Calculated properties

## tetragonal Sr₂AgScO₄ in P4/mmm
DFT (r2SCAN) results
density: 4.84 g cm⁻³
E_compound − E_competing phases: 75 meV/atom
cohesive energy E_c: 5.42 eV/atom

## tetragonal SrCa₁₅Ge₁₆N₃₂ in I4̄
r²SCANh results
total magnetic moment per atom: 0.00 Bohr magnetons per atom

## monoclinic Nb₄Rh₂Te₁₃ in C2/m
r²SCAN+rVV10 results
density: 6.98 g cm⁻³
E_compound − E_competing phases: 43 meV/atom
cohesive energy E_c: 4.22 eV/atom
total DOS at the Fermi energy: 0.17 per eV per atom

## orthorhombic Tb₂Te₃ in Fddd
r²SCAN+rVV10 results
remark: 4f moments left out
total magnetic moment per atom: 0.00 Bohr magnetons per atom

## chalcopyrite MgGeAs₂
DFT (r2SCAN) results
computed minimum direct band gap: 1.22 eV
bandgap calculated with spin–orbit coupling (SOC): 1.17 eV

## tetragonal MgAl₂SiN₄ in I4̄2m
r²SCAN+U, scaled to measurement results
Mn²⁺ luminescence energy from r2SCAN+U: 2.12 eV

## rhombohedral Cu₁₇Sn₂(101̄1) in R3̄m
RPBE results
remark: relaxed again to a volume 9% larger than its try's
E_ad of H using RPBE: -0.16 eV
E_ad of O using RPBE: 0.74 eV
ΔE_H* − ΔE_O* (RPBE): -0.91 eV

## orthorhombic TmCoSi₃ in Cmmm
DFT (r2SCAN) results
shear modulus G: 83 GPa
elastic modulus (E): 207 GPa

## orthorhombic Ti₂Ge₃(110) in Cmce
DFT (r2SCAN) results
surface formation energy: 1.28 J m-2

## monoclinic Y₈Sc₂₃RuO₄₈ in P2
DFT (r2SCAN) results
shear modulus G: 78 GPa
elastic modulus (E): 203 GPa

## alpha-P₄S₄
a fit to the RPA's screening (on r²SCAN's bands) results
screening wave vector: 1.25 Å⁻¹

## cubic TiV₂O₄ in Fd3̄m
r²SCAN+U+rVV10 results
density: 4.63 g cm⁻³
E_compound − E_competing phases: 7 meV/atom

## monoclinic Zn₁₆PSe₁₅(021) in Cm
DFT (r2SCAN) results
surface formation energy: 0.40 J m-2

## monoclinic Cu₂CdSiSeS₃ in Cm
hybrid DFT (HSE06) results
computed minimum direct band gap: 2.11 eV
bandgap calculated with spin–orbit coupling (SOC): 2.09 eV

## scheelite-type NaNdW₂O₈ in I4̄
hybrid DFT (HSE06) results
remark: 4f levels left out
computed minimum direct band gap: 5.61 eV
bandgap calculated with spin–orbit coupling (SOC): 5.48 eV

## 2H-NbS₂
r²SCAN+rVV10 results
largest site-resolved magnetic moment: 0.42 μB
magnetization: 0.00 T
lowest energy among non-FM spin configurations, referenced to FM: -6 meV per magnetic atom